Computed values

| formula | space group | case | functional | remark | result | measured |
|---|---|---|---|---|---|---|
| (100)-oriented monoclinic ordered Hf₀.₈Zr₀.₂C surface | C2/m, #12 | 14.1 Å thick film | r2SCAN meta-GGA | - | density of states within about 0.2 eV of the Fermi energy 0.354 states/eV per atom | - |
| Si | - | neutral lattice vacancy (V_Si), 32 atoms per supercell, pure elements as reference | PBE+D2 | doubtful: it includes the strain energy of another functional's geometry | E_form 3.98 eV | Si (Fd-3m): vacancy formation energy 3.6 eV (error 0.2 eV) |
| stannite SnHgCu₂Se₄ | I4̄2m, #121 | neutral Se-on-Sn antisite defect (Se_Sn), 32 atoms per supercell, pure elements as reference | r2SCAN meta-GGA | - | E_form 2.39 eV | - |
| (110)-oriented tetragonal Al₂CuRu surface | P4/mmm, #123 | 6.5 Å thick film | DFT (PBE) | - | theoretical band gap 0.00 eV | - |